First-principles data

| Formula | System | Theory | Remark | Log10 of the rate constant of the reaction from the adsorbed state in s⁻¹ (250 °C) |
|---|---|---|---|---|
| OH-terminated amorphous HfO₂ (6.7 OH nm⁻²) | reaction SiMe3(NEt2) → SiMe3* + NEt2* (SiMe3(NEt2) = (diethylamino)trimethylsilane), 1.19 nm² cell, gas at 10 Pa | transition-state theory on optB88-vdW//r²SCAN+rVV10 | r2SCAN+rVV10 missed its lab check on sticking probabilities; one patch of a glass that a learned potential made; with estimated vibrations | -5.7 |